According to HISS, BiVNbTi [I4/mmm] (+1% biaxial strain in the (100) plane) (remark: without LO-TO splitting) has a highest zone-center phonon frequency of 260 cm-1.

At the r2SCAN+SOC level, Mg3Pd4Zn2 [P-3m1] shows a volume of 15.2 Å³/atom.

At the N12 level, In2Ga3As3P2 [R3m] shows a formation energy of -0.26 eV/atom.

At the DFT (PBEsol) level, YInF6 [Fm-3m] shows a formation energy of -3.32 eV/atom.